Formula  System  Method  Remark  Result
rearranged form of α-cristobalite SiO2(101) with NH2, after replacing 4.9 NH2 per nm² by Cl  reaction NH2(surface) + 1/2 Cl2(g) → Cl(surface) + 1/2 N2(g) + H2(g), 1.63 nm^2 surface supercell  r2SCAN+rVV10  not checked against measurements; the surface is metastable, as it has a lower form  mean reaction energy (from zero up to this coverage) -0.24 eV
reaction CH₃C(CH)O* + O* → CH₃C(C)O* + OH* on the Ru(10-15) surface  -  optB88-vdW//rev-vdW-DF2  not checked against measurements  reaction energy (each species adsorbed separately) -0.37 eV